crystal; space group; method; electron band mass [m_0]
orthorhombic BaPbHf2O6; Pmm2; r2SCAN; 0.89